We ran transition-state theory on HSE06-D3(BJ)//r2SCAN+rVV10 on the reaction O-H* + MoCl5 → O-MoCl4* + HCl at a full inhibitor layer of acetic acid (bound by AcOH + OH* → C2H3O2* + H2O; 4.5 per nm²), less one molecule per cell, on hydroxylated m-ZrO2(-111) with 4.5 bridging OH/nm² (1.33 nm² cell, gas at 10 Pa) (remark: not checked against measurements; an unconfirmed saddle; with estimated vibrations) and found that its Arrhenius activation energy of the reaction from the adsorbed state at 400 °C is 0.57 eV, its decadic logarithm of the rate coefficient in s⁻¹ for reaction out of the adsorbed state at 400 °C is 9.3, its decadic logarithm of the reverse reaction rate constant, k in s⁻¹, at 400 °C is 4.5 and its base-10 logarithm of the reactive sticking coefficient, 400 °C is -0.5.

We ran transition-state theory on optB88-vdW//r2SCAN+rVV10 on the reaction O-H* + PH3 → O-PH2* + H2 on methyl-terminated amorphous SiO2 with residual OH (2.8 Si-CH3 and 1.4 OH per nm²), a model of SiOCH (1.45 nm² cell, gas at 10 Pa) (remark: r2SCAN+rVV10 missed its lab check on sticking probabilities; one patch of a glass that a learned potential made; the slab may have a lower form) and found that its Arrhenius activation energy of the reaction from the adsorbed state at 250 °C is 2.81 eV, its decadic logarithm of the rate coefficient in s⁻¹ for reaction out of the adsorbed state at 250 °C is -15.9, its decadic logarithm of the reverse reaction rate constant, k in s⁻¹, at 250 °C is -13.7 and its base-10 logarithm of the reactive sticking coefficient, 250 °C is -26.6.

When the reaction Ru(EtCp)(dmpd) → C14H19Ru* + H* (by C-H scission; Ru(EtCp)(dmpd) = (2,4-dimethylpentadienyl)(ethylcyclopentadienyl)ruthenium) on bare Ru(0001) (1.01 nm² cell, gas at 10 Pa) is calculated with transition-state theory on optB88-vdW//r2SCAN+rVV10 (remark: r2SCAN+rVV10 missed its lab check on sticking probabilities; a lower path may exist; crowded by its periodic images; the adsorbed molecule has a nearly broken bond), the Arrhenius activation energy of the reaction from the adsorbed state at 250 °C is 1.51 eV and the decadic logarithm of the rate coefficient in s⁻¹ for reaction out of the adsorbed state at 250 °C is 0.0.

We ran transition-state theory on optB88-vdW//r2SCAN+rVV10 on the reaction N-H* + MoF6 → N-MoF5* + HF at a full inhibitor layer of acetic acid (bound by AcOH + NH2* → C2H3O2* + NH3; 4.3 per nm²) on a-Si3N4 with 4.3 NH2/nm² and 4.3 NH/nm² (1.16 nm² cell, gas at 10 Pa) (remark: not checked against measurements; its edge-sharing tetrahedra may be unusually reactive; one patch of a glass that a learned potential made; the slab has a lower form; with estimated vibrations) and found that its Arrhenius activation energy of the reaction from the adsorbed state at 400 °C is 1.14 eV, its decadic logarithm of the rate coefficient in s⁻¹ for reaction out of the adsorbed state at 400 °C is 2.7, its decadic logarithm of the reverse reaction rate constant, k in s⁻¹, at 400 °C is 2.5, its Arrhenius desorption energy E_des of the gaseous product, T = 400 °C is 0.39 eV, its decadic logarithm of the rate constant for release of the gaseous product from the surface in s⁻¹ at 400 °C is 12.6 and its base-10 logarithm of the reactive sticking coefficient, 400 °C is -8.5.

When the reaction HfCp2Cl2 → Hf(C5H5)2Cl* + Cl* (HfCp2Cl2 = dichlorobis(cyclopentadienyl)hafnium) at a full inhibitor layer of aniline (bound by aniline → C6H6N* + ½ H2; 2.0 per nm²), less one molecule per cell, on bare W(110) surface (1.48 nm² cell, gas at 10 Pa) is calculated with transition-state theory on r2SCAN+rVV10 (remark: not checked against measurements; with estimated vibrations), the Arrhenius activation energy of the reaction from the adsorbed state at 250 °C is 0.29 eV, the lg(A/s⁻¹) for the forward reaction of the adsorbed reactant, T = 250 °C is 13.1, the decadic logarithm of the rate coefficient in s⁻¹ for reaction out of the adsorbed state at 250 °C is 10.3, the decadic logarithm of the reverse reaction rate constant, k in s⁻¹, at 250 °C is 7.4 and the log10 of the one-way (forward) rate per site in s⁻¹ at 250 °C, with no reverse reaction is 4.1.

When the reaction CF3COOH → C2OF3* + O* + H* (in which further bonds part too) on bare Mo(110) surface (1.12 nm² cell, gas at 10 Pa) is calculated with transition-state theory on optB88-vdW//r2SCAN+rVV10 (remark: r2SCAN+rVV10 missed its lab check on sticking probabilities), the Arrhenius activation energy of the reaction from the adsorbed state at 250 °C is 0.51 eV, the decadic logarithm of the rate coefficient in s⁻¹ for reaction out of the adsorbed state at 250 °C is 8.3 and the base-10 logarithm of the reactive sticking coefficient, 250 °C is 0.0.

We ran transition-state theory on rev-vdW-DF2//r2SCAN+rVV10 on the reaction [C4H9O3P]H* + RuCp2 → [C4H9O3P]Ru(C5H5)* + CpH (RuCp2 = bis(cyclopentadienyl)ruthenium) at a full inhibitor layer of butylphosphonic acid (bound by BuPO3H2 → PC4H10O3* + ½ H2; 5.6 per nm²), less one molecule per cell, on clean TiN(100) surface (1.78 nm² cell, gas at 10 Pa) (remark: not checked against measurements; with estimated vibrations) and found that its Arrhenius activation energy of the reaction from the adsorbed state at 250 °C is 2.77 eV, its decadic logarithm of the rate coefficient in s⁻¹ for reaction out of the adsorbed state at 250 °C is -13.9 and its base-10 logarithm of the reactive sticking coefficient, 250 °C is -27.3.

When the reaction CoCp2 → Co(C5H5)* + C5H5* (CoCp2 = bis(cyclopentadienyl)cobalt) at a full inhibitor layer of butanethiol (bound by BuSH → C4H9S* + ½ H2; 6.1 per nm²) on bare Cu(111) surface (1.48 nm² cell, gas at 10 Pa) is calculated with transition-state theory on rev-vdW-DF2//r2SCAN+rVV10 (remark: not checked against measurements; a surface atom is drawn up, over an unknown barrier; from a constrained structure, not a true saddle; with estimated vibrations), the Arrhenius activation energy of the reaction from the adsorbed state at 250 °C is 3.22 eV, the decadic logarithm of the rate coefficient in s⁻¹ for reaction out of the adsorbed state at 250 °C is -18.3 and the base-10 logarithm of the reactive sticking coefficient, 250 °C is -32.8.

When the reaction O-H* + MoCl5 → O-MoCl4* + HCl at a full inhibitor layer of bis(dimethylamino)dimethylsilane (bound by SiMe2(NMe2)2 + H* → SiC4H12N* + C2H7N; 1.8 per nm²), less one molecule per cell, on amorphous Al2O3 film surface with an areal OH density of 7.2/nm² (1.11 nm² cell, gas at 10 Pa) is calculated with transition-state theory on r2SCAN+rVV10 (remark: not checked against measurements; one patch of a glass that a learned potential made; the slab has a lower form; with estimated vibrations), the Arrhenius activation energy of the reaction from the adsorbed state at 400 °C is 0.53 eV, the lg(A/s⁻¹) for the forward reaction of the adsorbed reactant, T = 400 °C is 13.2, the decadic logarithm of the rate coefficient in s⁻¹ for reaction out of the adsorbed state at 400 °C is 9.2, the decadic logarithm of the reverse reaction rate constant, k in s⁻¹, at 400 °C is 8.9 and the base-10 logarithm of the reactive sticking coefficient, 400 °C is 0.0.

We ran transition-state theory on optB88-vdW//r2SCAN+rVV10 on the reaction O-H* + MoO2Cl2 → O-MoO2Cl* + HCl at a full inhibitor layer of (dimethylamino)trimethylsilane (bound by SiMe3(NMe2) + H* → SiC3H9* + C2H7N; 2.5 per nm²), less one molecule per cell, on amorphous HfO2 with 6.7 OH per nm² (1.19 nm² cell, gas at 10 Pa) (remark: not checked against measurements; one patch of a glass that a learned potential made; with estimated vibrations) and found that its Arrhenius activation energy of the reaction from the adsorbed state at 400 °C is 0.69 eV, its decadic logarithm of the rate coefficient in s⁻¹ for reaction out of the adsorbed state at 400 °C is 8.0, its decadic logarithm of the reverse reaction rate constant, k in s⁻¹, at 400 °C is 9.3, its Arrhenius desorption energy E_des of the gaseous product, T = 400 °C is 0.40 eV, its decadic logarithm of the rate constant for release of the gaseous product from the surface in s⁻¹ at 400 °C is 12.7 and its base-10 logarithm of the reactive sticking coefficient, 400 °C is -0.2.

We ran transition-state theory on ωB97M-V//r2SCAN+rVV10 on the reaction NH2* + aniline → NHPh* + NH3 on Si(100)-(2×1) surface with one NH2 and one H per dimer and all NH2 groups aligned on one side of the row (1.18 nm² cell, gas at 10 Pa) (remark: r2SCAN+rVV10 missed its lab check on sticking probabilities; with estimated vibrations) and found that its Arrhenius activation energy of the reaction from the adsorbed state at 250 °C is 1.53 eV, its decadic logarithm of the rate coefficient in s⁻¹ for reaction out of the adsorbed state at 250 °C is -3.4, its decadic logarithm of the reverse reaction rate constant, k in s⁻¹, at 250 °C is -2.6 and its base-10 logarithm of the reactive sticking coefficient, 250 °C is -14.8.

We ran transition-state theory on r2SCAN+rVV10 on the reaction [C4H10O3P]* + Ru(tmm)(CO)3 → [C4H10O3P]Ru(tmm)(CO)2* + CO (Ru(tmm)(CO)3 = tricarbonyl(trimethylenemethane)ruthenium) at a full inhibitor layer of butylphosphonic acid (bound by BuPO3H2 + OH* → PC4H10O3* + H2O; 3.4 per nm²), less one molecule per cell, on amorphous TiO2 film surface with an areal OH density of 4.1/nm² (1.46 nm² cell, gas at 10 Pa) (remark: not checked against measurements; a lower path may exist; a spectator ligand has slipped on or left its metal; from a constrained structure, not a true saddle; one patch of a glass that a learned potential made; the constraint may raise the top; the reference layer relaxed to a lower form; the true top may be higher; with estimated vibrations) and found that its Arrhenius activation energy of the reaction from the adsorbed state at 250 °C is 1.92 eV, its lg(A/s⁻¹) for the forward reaction of the adsorbed reactant, T = 250 °C is 12.7, its decadic logarithm of the rate coefficient in s⁻¹ for reaction out of the adsorbed state at 250 °C is -5.7 and its base-10 logarithm of the reactive sticking coefficient, 250 °C is -19.2.